First-principles data

Formula  Symmetry  System  Functional  Remark  Result
Hf3ZrO8  Pmm2, No. 25  +1% uniaxial strain along [001], other dimensions held  PBEsol  doubtful  hole mass (harmonic mean over directions) 1.206 m_e
BiSnSbS4  -  two-dimensional structure  PBEsol  doubtful  hole mass (harmonic mean over directions) 0.878 m_e
BaCu2O2  I4_1/amd, No. 141  -1.5% biaxial strain in the (100) plane  PW91  -  hole mass (harmonic mean over directions) 0.862 m_e
tetragonal BaO2  -  -  LAK  doubtful  hole mass (harmonic mean over directions) 2.933 m_e
Pb2ZrTiO6  R3m, No. 160  +1.6% biaxial strain in the (0001) plane, other dimensions held  LDA  -  hole mass (harmonic mean over directions) 0.632 m_e; energy relative to the unstrained cell 7.631 meV/atom; mean in-plane stress, positive in tension 5.679 GPa
cubic BAs  F-43m, No. 216  -  GFN1-xTB (tight binding)  -  hole mass (harmonic mean over directions) 0.201 m_e
lithium niobite (LiNbO2)  -  -3.6% uniaxial strain along [0001]  PBE  -  hole mass (harmonic mean over directions) 0.608 m_e; energy relative to the unstrained cell 10.35 meV/atom; uniaxial stress, positive in tension -9.118 GPa
SrCaZr2O6  Fm-3m  -  SCAN  doubtful  hole mass (harmonic mean over directions) 1.279 m_e
Au3TaS2Te2  Cmm2, No. 35  -2.4% biaxial strain in the (010) plane, other dimensions held  r²SCAN  -  hole mass (harmonic mean over directions) 0.315 m_e; energy relative to the unstrained cell 9.393 meV/atom; mean in-plane stress, positive in tension -2.369 GPa
K3LiGe4  Pnma, No. 62  -  PBEsol  doubtful  hole mass (harmonic mean over directions) 0.749 m_e
PbSrHf2O6  P-6m2, No. 187  -  LAK  doubtful  hole mass (harmonic mean over directions) 1.637 m_e
La2YCu3O6  C2/m, No. 12  -  PBE+U  doubtful  hole mass (harmonic mean over directions) 3.972 m_e